Within DD-RSH-CAM, Mg(N₃)₂ (magnesium diazide) (space group P2/m) is found to have a calculated DD-RSH-CAM minimum direct gap minus fundamental gap of 0.62 eV.
Li2P2S6 (space group C2/m) was studied in DD-RSH-CAM, where its calculated DD-RSH-CAM minimum direct gap minus fundamental gap equals 0.38 eV.